Calculations on Cu₂Zn₃ [P-3m1, no. 164] with r²SCAN yield an Im ε_inter at ħω = 0.5 eV of 58, an Im ε_inter at ħω = 0.75 eV of 18, an Im ε_inter at ħω = 1 eV of 6.3, an Im ε_inter at ħω = 1.25 eV of 3.6, an Im ε_inter at ħω = 1.5 eV of 18 and an Im ε_inter at ħω = 2 eV of 8.4.

With r²SCAN, we obtain for BaAgAu₁₀ [Pmmm, no. 47] an Im ε_inter at ħω = 0.5 eV of 108, an Im ε_inter at ħω = 0.75 eV of 39, an Im ε_inter at ħω = 1 eV of 22, an Im ε_inter at ħω = 1.25 eV of 15, an Im ε_inter at ħω = 1.5 eV of 14 and an Im ε_inter at ħω = 2 eV of 12.

With r²SCAN, we obtain for Mg₃Mo₂Al₁₈ [Fd-3m, no. 227] an Im ε_inter at ħω = 3 eV of 24 and an Im ε_inter at ħω = 5 eV of 6.4.

Calculations on BaNdMn₂O₅ [P4/mmm, no. 123] with r2SCAN+U yield an Im ε_inter at ħω = 3 eV of 0.73 and an Im ε_inter at ħω = 5 eV of 1.3.

Calculations on Y2Ni2Ge3 [Cmcm] with r²SCAN yield an Im ε_inter at ħω = 3 eV of 15 and an Im ε_inter at ħω = 5 eV of 11.

With r²SCAN, we obtain for Ca2Rh5InGa2 [P4/mbm] an Im ε_inter at ħω = 3 eV of 9.3 and an Im ε_inter at ħω = 5 eV of 8.1.

With r²SCAN, we obtain for Mg₃Hf₂Zr₂ [Cmmm, no. 65] an Im ε_inter at ħω = 3 eV of 13 and an Im ε_inter at ħω = 5 eV of 4.8.

With r²SCAN, we obtain for ScHfZnAl [P4mm, no. 99] an Im ε_inter at ħω = 0.5 eV of 43, an Im ε_inter at ħω = 0.75 eV of 28, an Im ε_inter at ħω = 1 eV of 25, an Im ε_inter at ħω = 1.25 eV of 30, an Im ε_inter at ħω = 1.5 eV of 32 and an Im ε_inter at ħω = 2 eV of 25.